Q: What does r2SCAN meta-GGA give for Sc<sub>2</sub>SnSb (Cmcm, #63)?
A: The Fermi-level DOS including spin-orbit effects is 0.38 per eV per atom.

Q: What does r²SCAN+rVV10 give for K<sub>4</sub>Ho<sub>3</sub>BiTe<sub>8</sub> (R-3m, #166)?
A: The energy separation between the two highest valence bands is 0.00 eV.

Q: What does r2SCAN meta-GGA give for AgPbBiF<sub>6</sub> (P-31c, #163)?
A: The shortest Bi–F distance is 2.27 angstrom, the shortest Ag–F distance is 2.46 angstrom and the shortest Pb–F distance is 2.47 angstrom.

Task: estimate the r2SCAN meta-GGA result for MnAg<sub>2</sub>Au (I-4m2, #119).
Answer: ρλ along the worst axis 12.4 ×10⁻¹⁶ Ω m²

Task: estimate the HSE06 hybrid DFT result for PrSbTe (P4/nmm, #129) (remark: 4f levels left out).
Answer: calculated VBM–CBM gap 0.00 eV

Task: estimate the r²SCAN+U result for Rb2GaCrF6 (Fm-3m).
Answer: ΔE<sub>hull</sub> 92 meV atom⁻¹ and ρ 4.05 g/cm³

Q: What does r2SCAN meta-GGA give for Ta<sub>2</sub>Fe<sub>21</sub>B<sub>6</sub> (Fm-3m, #225)?
A: The net spin moment is 1.62 μB per atom.

Q: What does r2SCAN meta-GGA give for LaMgPd5P2 (P4/mmm)?
A: The number of 5d electrons per lanthanum atom in filled states is 2.1, the normalized first moment of the occupied La 5d projected density of states about E<sub>F</sub> is -3.64 eV, the number of 4f electrons per lanthanum atom in filled states is 0.2, the normalized first moment of the occupied La 4f projected density of states about E<sub>F</sub> is -2.79 eV, the number of 4d electrons per palladium atom in filled states is 9.3 and the normalized first moment of the occupied Pd 4d projected density of states about E<sub>F</sub> is -3.37 eV.